{"compound": "FeCoGeSi", "space_group": "P21", "system": "+1.5% biaxial strain in the (001) plane", "method": "rSCAN", "remark": "doubtful", "DOS within ~0.2 eV of E_F [states/eV per atom]": 0.304, "spin polarisation in the vicinity of the Fermi level [%]": -27.89}
{"compound": "FeCo2Ni2", "space_group": "I4/mmm, tetragonal", "method": "RPBE", "DOS within ~0.2 eV of E_F [states/eV per atom]": 1.092, "spin polarisation in the vicinity of the Fermi level [%]": -71.20, "maximum atom-resolved spin moment [Bohr magnetons]": 2.655}
{"compound": "Zr2NbO6", "space_group": "P-3m1", "system": "+3% biaxial strain in the (0001) plane", "method": "PBEsol", "DOS within ~0.2 eV of E_F [states/eV per atom]": 0.654}
{"compound": "Ti4C3N", "space_group": "Pm-3m, cubic", "system": "+3% uniaxial strain along [001], other dimensions held", "method": "PBEsol", "DOS within ~0.2 eV of E_F [states/eV per atom]": 0.227, "strain energy [meV per atom]": 14.07, "uniaxial stress (tension positive) [GPa]": 14.59}
{"compound": "CdPbS2", "space_group": "P4/mmm", "system": "at 4 GPa", "method": "PBE", "DOS within ~0.2 eV of E_F [states/eV per atom]": 0.132}
{"compound": "Co2AgCu", "space_group": "P-6m2, hexagonal", "system": "on the lattice of Co2AgAl", "method": "PBE", "remark": "doubtful", "DOS within ~0.2 eV of E_F [states/eV per atom]": 1.081}
{"compound": "TiPt2S3Se3", "space_group": "P3m1, trigonal", "method": "LDA", "DOS within ~0.2 eV of E_F [states/eV per atom]": 0.188}
{"compound": "TiTaAlC", "space_group": "P-3m1, trigonal", "system": "+3% biaxial strain in the (0001) plane, other dimensions held", "method": "r²SCAN", "DOS within ~0.2 eV of E_F [states/eV per atom]": 0.289}
{"compound": "LaRhAs", "space_group": "I4_1md, tetragonal", "system": "+3% uniaxial strain along [110]", "method": "r²SCAN", "DOS within ~0.2 eV of E_F [states/eV per atom]": 0.542, "strain energy [meV per atom]": 5.306, "uniaxial stress (tension positive) [GPa]": 2.552}
{"compound": "VWS2Se2", "space_group": "P3m1", "system": "on the lattice of TaWS2Se2", "method": "PBE+D3(BJ)", "DOS within ~0.2 eV of E_F [states/eV per atom]": 0.284, "spin polarisation in the vicinity of the Fermi level [%]": -48.68, "maximum atom-resolved spin moment [Bohr magnetons]": 0.784}
{"compound": "MoN", "space_group": "P6_3/mmc, hexagonal", "method": "PBE", "DOS within ~0.2 eV of E_F [states/eV per atom]": 0.403, "energy difference ΔE with respect to the P63mc phase [meV per atom]": 13.08}
{"compound": "CoRu3AgCd3", "space_group": "P4mm, tetragonal", "method": "WC", "DOS within ~0.2 eV of E_F [states/eV per atom]": 1.124, "spin polarisation in the vicinity of the Fermi level [%]": -4.65, "maximum atom-resolved spin moment [Bohr magnetons]": 1.513}